Crystal	System	Functional	Remark	Result
*AlClI → *AlI + *Cl on Al$_{3}$Ti(110) (Al-terminated)	-	harmonic transition-state theory on r²SCAN+rVV10//rev-vdW-DF2	the same calculation in rev-vdW-DF2 missed its lab check on barriers	log10 of the forward rate constant in s⁻¹ (200 °C) 7.8; log10 of the forward rate constant in s⁻¹ (300 °C) 8.7; log10 of the forward rate constant in s⁻¹ (400 °C) 9.3; log10 of the backward rate constant in s⁻¹ (300 °C, per site at unit coverages) 12.0
the reaction Mo((CH3)3CN)2* + O* → Mo(CH3C(CH2)(CH3)N)((CH3)3CN)* + OH* on Mo(111)	-	harmonic transition-state theory on optB88-vdW//rev-vdW-DF2	the same calculation in rev-vdW-DF2 missed its lab check on barriers	log10 of the forward rate constant in s⁻¹ (200 °C, per site at unit coverages) 3.6; log10 of the forward rate constant in s⁻¹ (300 °C, per site at unit coverages) 5.2; log10 of the forward rate constant in s⁻¹ (400 °C, per site at unit coverages) 6.3; log10 of the backward rate constant in s⁻¹ (300 °C, per site at unit coverages) 8.9
the reaction CHNH2* → CNH2* + H* on Ir(111)	-	harmonic transition-state theory on r²SCAN+rVV10//rev-vdW-DF2	the same calculation in rev-vdW-DF2 missed its lab check on barriers	log10 of the forward rate constant in s⁻¹ (200 °C) 5.1; log10 of the forward rate constant in s⁻¹ (300 °C) 6.7; log10 of the forward rate constant in s⁻¹ (400 °C) 7.8; log10 of the backward rate constant in s⁻¹ (300 °C, per site at unit coverages) 1.5
the reaction Al(N(CH3)2)2(EtCp)* → Al(N(CH3)2)2* + (EtCp)* on Al/Ir-terminated IrAl(110)	-	harmonic transition-state theory on RPBE//rev-vdW-DF2	-	log10 of the forward rate constant in s⁻¹ (200 °C) 7.7; log10 of the forward rate constant in s⁻¹ (300 °C) 8.8; log10 of the forward rate constant in s⁻¹ (400 °C) 9.5; log10 of the backward rate constant in s⁻¹ (300 °C, per site at unit coverages) 0.9; log10 of the reaction probability per collision from the gas (300 °C) -4.4
elementary step *BN → *B + *N on Ru(0001)	-	harmonic transition-state theory on rev-vdW-DF2	this method missed its lab check on barriers	log10 of the forward rate constant in s⁻¹ (200 °C) 1.9; log10 of the forward rate constant in s⁻¹ (300 °C) 3.9; log10 of the forward rate constant in s⁻¹ (400 °C) 5.2; log10 of the backward rate constant in s⁻¹ (300 °C, per site at unit coverages) 0.8
surface reaction Al(CH3)2Cl(ads) + RhCl(PF3)2(ads) → Al(CH3)2Cl2(ads) + Rh(PF3)2(ads) on Al/Rh-terminated RhAl(110)	-	harmonic transition-state theory on optB88-vdW//rev-vdW-DF2	the same calculation in rev-vdW-DF2 missed its lab check on barriers; only an estimate, as no saddle converged; further bonds break past the saddle	log10 of the forward rate constant in s⁻¹ (200 °C, per site at unit coverages) -0.6; log10 of the forward rate constant in s⁻¹ (300 °C, per site at unit coverages) 1.8; log10 of the forward rate constant in s⁻¹ (400 °C, per site at unit coverages) 3.5; log10 of the backward rate constant in s⁻¹ (300 °C, per site at unit coverages) -4.0
B2* -> 2 B* on Si-terminated CoSi$_{2}$(111)	-	harmonic transition-state theory on r²SCAN+rVV10//rev-vdW-DF2	the same calculation in rev-vdW-DF2 missed its lab check on barriers; the saddle has no imaginary mode on a rigid slab; the barrier may be too low, as DFT didn't follow the whole path	log10 of the forward rate constant in s⁻¹ (200 °C) -7.5; log10 of the forward rate constant in s⁻¹ (300 °C) -3.9; log10 of the forward rate constant in s⁻¹ (400 °C) -1.3; log10 of the backward rate constant in s⁻¹ (300 °C, per site at unit coverages) 3.3
reaction TiBr* → Ti* + Br* on Si-terminated C54-TiSi2(111) precovered with 8.8 Si per nm²	surface cell area 1.36 nm²	harmonic transition-state theory on RPBE//rev-vdW-DF2	-	log10 of the forward rate constant in s⁻¹ (200 °C) 1.4; log10 of the forward rate constant in s⁻¹ (300 °C) 3.2; log10 of the forward rate constant in s⁻¹ (400 °C) 4.5; log10 of the backward rate constant in s⁻¹ (300 °C, per site at unit coverages) 10.6
dissociation of adsorbed SiH$_{2}$I into adsorbed SiHI and H on Cu(111)	-	harmonic transition-state theory on optB88-vdW//rev-vdW-DF2	the same calculation in rev-vdW-DF2 missed its lab check on barriers	log10 of the forward rate constant in s⁻¹ (200 °C) 4.7; log10 of the forward rate constant in s⁻¹ (300 °C) 6.0; log10 of the forward rate constant in s⁻¹ (400 °C) 6.9; log10 of the backward rate constant in s⁻¹ (300 °C, per site at unit coverages) 8.3
reaction cyclo[CH(SiI$_{2}$)CHCHCHCH]* → (Cp)* + SiI$_{2}$* on Co/Si-terminated CoSi(100)	-	harmonic transition-state theory on rev-vdW-DF2	this method missed its lab check on barriers; a bond is so stretched that an adsorbate may be little more than its pieces; the barrier may be far too high, as the path may not begin at the reactant's lowest pose	log10 of the forward rate constant in s⁻¹ (200 °C) 2.9; log10 of the forward rate constant in s⁻¹ (300 °C) 4.8; log10 of the forward rate constant in s⁻¹ (400 °C) 6.1
the reaction Nb(CH3)2Cl2* → Nb(CH3)Cl2* + CH3* on Si-terminated NbSi2(10-12)	-	harmonic transition-state theory on r²SCAN+rVV10//rev-vdW-DF2	the same calculation in rev-vdW-DF2 missed its lab check on barriers; the surface itself rearranges; only an estimate, as no saddle converged	log10 of the forward rate constant in s⁻¹ (200 °C) 12.5; log10 of the forward rate constant in s⁻¹ (300 °C) 12.6; log10 of the forward rate constant in s⁻¹ (400 °C) 12.6; log10 of the backward rate constant in s⁻¹ (300 °C, per site at unit coverages) 0.2
CCHCO(a) → CHC(a) + CO(a) on the rhodium (111) surface	-	harmonic transition-state theory on rev-vdW-DF2	this method missed its lab check on barriers	log10 of the forward rate constant in s⁻¹ (200 °C) 8.0; log10 of the forward rate constant in s⁻¹ (300 °C) 9.1; log10 of the forward rate constant in s⁻¹ (400 °C) 9.9; log10 of the backward rate constant in s⁻¹ (300 °C, per site at unit coverages) 2.1